* NaLiCa2In2F12 (P3, trigonal): DFT-LDA (remark: doubtful: it includes the strain energy of another functional's geometry) energy relative to the composition-weighted average of NaCaInF6 and LiCaInF6 in their P3 forms 2.946 meV atom⁻¹